crystal	space group	system	method	result
ScNiZn3	Pm-3m	neutral Zn-on-Ni antisite, 30-atom cell	r2SCAN	mean radial displacement of the defect's first coordination shell (positive outward) 0.050 Å; largest displacement of a host atom 0.052 Å
Al2CdIr	#63	-	PET-MAD-S 1.6 (machine-learned potential)	atomic volume 17.2 Å³ per atom